Simulation summary

Task: estimate the HSEsol result for monoclinic CaPb$_2$WO$_6$ [#12] (remark: doubtful: the cell and its end members may not have kept one structure).
Answer: ΔH$_{mix}$ relative to Ca$_3$WO$_6$ (C2/m) and Pb$_3$WO$_6$ (C2/m) -43.71 meV/atom